compound  system  theory  remark  E_a,des of the gaseous product at 250 °C (Arrhenius) [eV]  250 °C desorption rate constant of the gaseous product, as log10(k/s⁻¹)
methylated a-SiO2 (SiOCH model) with 2.8 Si-CH3 and 1.4 OH per nm²  reaction [C8H17O3P]H* + Ru(EtCp)2 → [C8H17O3P]Ru(EtCp)* + EtCpH (Ru(EtCp)2 = bis(ethylcyclopentadienyl)ruthenium) at a full inhibitor layer of octylphosphonic acid (bound by OctPO3H2 + OH* → PC8H18O3* + H2O; 0.7 per nm²), at a gas pressure of 10 Pa, in a 1.45 nm² simulation cell  transition-state theory on rev-vdW-DF2//r2SCAN+rVV10  not checked against measurements; one patch of a glass that a learned potential made; the separated products may be too high; the slab may have a lower form; with estimated vibrations  1.60  3.8